Measurements on RuO2 (rutile, P42/mnm) find a band gap of 0 eV (metallic, no gap). DFT-r2SCAN predicts that orthorhombic RuO2 in Pbcn has a calculated band-gap energy of 0.00 eV.

DFT-HSE06 predicts that monoclinic BaRhF5 in C2/c has a calculated band-gap energy of 2.87 eV.

r2SCAN+rVV10 predicts that monoclinic Sn6Se5S in C2/m has an avg. Bader charge (Sn) of 0.94 e, an avg. Bader charge (Se) of -0.92 e and an avg. Bader charge (S) of -1.04 e.

DFT-r2SCAN predicts that T-Mg3Mn2Al18 has a 3d-projected electron count per Mn site in the occupied bands of 6.1, a centre of gravity of the occupied Mn 3d states with respect to the Fermi energy of -2.52 eV, a 3p-projected electron count per Al site in the occupied bands of 2.3 and a centre of gravity of the occupied Al 3p states with respect to the Fermi energy of -4.34 eV.

r2SCAN+rVV10 gives orthorhombic Sr4PSe2 in Cmcm an interstitial electron count per f.u. of 0.29.

r2SCAN+U predicts that Sr3AcMn2O8 in Amm2 has a plasma energy of 2.42 eV, a v_F,rms of 8.29 ×10⁵ m/s, a bulk resistivity × electron mean free path of 72.0 ×10⁻¹⁶ Ω m², a minimum plasma frequency of 0.16 eV, a maximum plasma frequency of 3.00 eV and a resistivity scaling figure of merit ρλ for the best axis of 47.0 ×10⁻¹⁶ Ω m².

r2SCAN+rVV10 predicts that Ca6Bi3P in C2/m has a conduction-band effective mass along b of 0.13 mₑ, an electron effective mass m_e* at 4° from c of 0.17 mₑ and a conduction-band effective mass 4° off the bc-plane normal of 0.27 mₑ.

DFT-r2SCAN gives ZnInF3 in Pm-3m a compression modulus of 86 GPa.

DFT-r2SCAN gives tetragonal Sr2Pd3Al4Ge in P-4m2 an interband part of Im ε(ω) at a photon energy of 3 eV of 6.1 and an interband part of Im ε(ω) at a photon energy of 5 eV of 5.2.

r2SCAN+rVV10 predicts that triclinic C14H15NO4 in P-1 has a hole eff. mass (11° from [1−10]) of 1.8 mₑ and a hole eff. mass (9° from [110]) of 3.3 mₑ.

r2SCAN+rVV10 gives monoclinic Ba6RhN2I3 in C2/m a distance to the convex hull of 0.0 meV/atom, a cohesive energy (E_coh) of 3.97 eV atom⁻¹, a mass density of 5.62 g/cm^3 and a formation energy with SOC of -1.199 eV atom⁻¹.

DFT-r2SCAN gives tetragonal YPt2GaAl in I-4m2 a 4p-projected electron count per Ga site in the occupied bands of 2.3, a centre of gravity of the occupied Ga 4p states with respect to the Fermi energy of -4.09 eV, a 3p-projected electron count per Al site in the occupied bands of 2.1 and a centre of gravity of the occupied Al 3p states with respect to the Fermi energy of -4.19 eV.

DFT-r2SCAN predicts that Y2Fe3Ir in P63/mmc has an average QTAIM atomic volume of Y of 14.9 Å^3, an average QTAIM atomic volume of Fe of 16.1 Å^3 and an average QTAIM atomic volume of Ir of 25.1 Å^3.

DFT-r2SCAN gives trigonal BiPd2Se3 in P-3m1 a R at λ = 450 nm of 56 %, a R at λ = 550 nm of 58 %, a R at λ = 633 nm of 60 % and a R at λ = 650 nm of 61 %.

r2SCAN+rVV10 gives rhombohedral K2Ti(OH)6 in R-3 a distance to the convex hull of 61 meV/atom, a cohesive energy (E_coh) of 4.22 eV atom⁻¹ and a mass density of 2.28 g/cm^3.

r2SCAN+rVV10 predicts that monoclinic Tl4I3Br in P2/c has a ΔE_f of -0.75 eV atom⁻¹.

r2SCAN+U gives rhombohedral TiVF6 in R-3 a nearest-neighbour Ti–F distance of 1.89 Å and a nearest-neighbour V–F distance of 2.03 Å.

DFT-r2SCAN gives cubic Cu7Zn in Fm-3m a R at λ = 450 nm of 57 %, a R at λ = 550 nm of 69 %, a R at λ = 633 nm of 79 % and a R at λ = 650 nm of 82 %.

DFT-r2SCAN predicts that tetragonal Zr5IrCu4 in P4/mmm has a zirconium 4d density of states at the Fermi energy per eV per zirconium atom of 0.80, an iridium 5d density of states at the Fermi energy per eV per iridium atom of 0.54 and a copper 3d density of states at the Fermi energy per eV per copper atom of 0.13.

DFT-r2SCAN predicts that hexagonal Mg4RuIrGe2 in P-6m2 has a 4d-projected electron count per Ru site in the occupied bands of 7.9, a centre of gravity of the occupied Ru 4d states with respect to the Fermi energy of -1.93 eV, a 5d-projected electron count per Ir site in the occupied bands of 8.4, a centre of gravity of the occupied Ir 5d states with respect to the Fermi energy of -2.90 eV, a 4s-projected electron count per Ge site in the occupied bands of 1.5 and a centre of gravity of the occupied Ge 4s states with respect to the Fermi energy of -9.16 eV.

DFT-r2SCAN gives triclinic K3CuO3 in P-1 a m_e* of 17.00 mₑ.

DFT-r2SCAN predicts that tetragonal Ca2Rh5ZnSi2 in P4/mbm has an average QTAIM atomic volume of Ca of 11.9 Å^3, an average QTAIM atomic volume of Rh of 20.0 Å^3, an average QTAIM atomic volume of Zn of 13.2 Å^3 and an average QTAIM atomic volume of Si of 10.2 Å^3.

r2SCAN+rVV10 gives tetragonal Zr2SiAsSe2 in P-4m2 a zirconium 4d density of states at the Fermi energy per eV per zirconium atom of 0.59, a silicon 3p density of states at the Fermi energy per eV per silicon atom of 0.14, an arsenic 4s density of states at the Fermi energy per eV per arsenic atom of 0.054, an arsenic 4p density of states at the Fermi energy per eV per arsenic atom of 0.10 and a selenium 4p density of states at the Fermi energy per eV per selenium atom of 0.10.

DFT-HSE06 gives Sr2AcUO6 in P21/c a largest magnitude of the magnetisation integrated over one U-centred atomic sphere of 0.88 μB.